First-principles data

When Mg2SnSiO6 (R3) is calculated with DFT (PBE), the density ρ is 4.695 g/cm3, the mean nearest-neighbour distance is 1.897 Å, the cell length a is 5.086 Å, the lattice parameter c is 13.80 Å and the average of the 6 shortest interatomic distances from the Sn site is 2.087 Å.
We ran DFT (PBEsol) on cubic perovskite BaCrO3 (Pm-3m) (remark: not the ground state) and found that its DOS near EF (about ±0.2 eV) is 0.691 states/eV per atom, its spin polarisation near the Fermi level is 93.11 %, its G_Hill is 87.82 GPa, its Young's modulus (Voigt–Reuss–Hill average) is 227.0 GPa, its elastic constant C11 is 244.5 GPa and its elastic constant C12 is 151.1 GPa.
When Pt2Pd4GeSi2 (Amm2) (-0.8% uniaxial strain along [001]) is calculated with SevenNet-l3i5 (machine-learned potential), the E_strained − E_unstrained is 0.219 meV per atom and the uniaxial stress σ (positive in tension) is -0.581 GPa.
We ran DFT (r2SCAN) on a nanosheet of nickel chloride (NiCl2) (biaxial in-plane strain ε = +2.4%) and found that its E_vac − E_VBM is 7.49 eV.